formula, case, functional, remark, "shortest hydrogen bond (O-H···N, from the surface's H to the acceptor) [Å]", largest change in Si-N bond length on adsorption [Å], largest change in C-N bond length on adsorption [Å]
"SiH(NMe2)3 adsorbed on Ge(100)-(2×1), with one OH and one H on each dimer, and every OH on the same side of the row", "molecular adsorption, coverage 0.78 nm⁻²", r2SCAN+rVV10, "at best metastable, as a reacted form is lower in r2SCAN+rVV10", 1.74, 0.032, 0.014